Calculated properties

When RuNi (P4/mmm) is calculated with PET-OMat-S (machine-learned potential), the energy of mixing from Ni and Ru in the Fm-3m structure is 112.7 meV/atom.